Formula, Symmetry, Method, Remark, Average volume per atom [Å^3/atom]
hexagonal MnMoN₂, P6₃/mmc, SevenNet-0 (machine-learned potential), not the ground state, 9.9